Calculated properties

Calculations on orthorhombic Ba2SiO4 (Pnma) with r²SCAN0 yield a computed smallest direct band-gap energy Eg,dir of 7.55 eV, a computed band gap in the presence of spin-orbit coupling of 7.55 eV, a D_calc of 5.51 g/cm^3 and a formation energy ΔEcp relative to the most competing phases of -78 meV atom⁻¹. In experiments on it, the density is 5.48 g/cm³ (Eu2+-activated phosphor). Calculations on InGa₃Sb₄ (P-43m, #215) with hybrid DFT (HSE06) yield a computed smallest direct band-gap energy Eg,dir of 0.53 eV and a computed band gap in the presence of spin-orbit coupling of 0.28 eV. In experiments on Ga0.75In0.25Sb (alloy, F-43m), the band gap is 0.5 eV (polycrystal, 300 K, electrical and optical). With r²SCAN+rVV10, we obtain for rock-salt LaTe (Fm-3m) a hyperbolic window width ΔE of 0.00 eV, a chroma in the L*a*b* color space of 23, a lightness L* of 54, a red–green coordinate a* of 10, a CIELAB b* of 21 and a minimum plasma energy over polarizations of 5.04 eV. Calculations on Sc₄CON₂ (R-3m, #166) with DFT (r2SCAN) yield a ΔHf of -2.1 eV/atom.